DFT results

AlCdAsSe in R3m was studied in MS2 (remark: doubtful: it includes the strain energy of another functional's geometry), where its formation energy equals -0.57 eV atom⁻¹. Within rVV10, Cu2Br3Cl in Pm is found to have a mean distance d_avg of the 4 nearest atoms from the Cu site of 2.417 Å.